We ran DFT-LDA on Ni2OsTe6 [P-31m] and found that its magnetic moment is 0.00 μB/atom.
We ran DFT (PBEsol) on ScGaW3O12 [P213] and found that its magnetic moment is 0.00 μB/atom.
We ran r2SCANh on NiPb26S27 [R3m, No. 160] (remark: the magnetic order is undecided) and found that its magnetic moment is 0.04 μB/atom.
We ran r2SCAN meta-GGA on Ga2ZnHf [I4/mmm, No. 139] and found that its magnetic moment is 0.00 μB/atom.
When ReMo2GeSi5 [I4mm, No. 107] is calculated with r2SCAN meta-GGA, the magnetic moment is 0.00 μB/atom.
When CaBaSi4O10 [P4/ncc, No. 130] is calculated with r2SCAN meta-GGA, the magnetic moment is 0.00 μB/atom.
We ran r2SCAN meta-GGA on PtCu8 [P-1] and found that its magnetic moment is 0.00 μB/atom.
When Y10CsO10 [I4/mmm, No. 139] is calculated with r2SCAN+rVV10 (remark: the magnetic order is undecided), the magnetic moment is 0.02 μB/atom.